Computed values

When MgHgSi2P4 (I-4) is calculated with PBEsol, the formation energy is -0.3 eV/atom.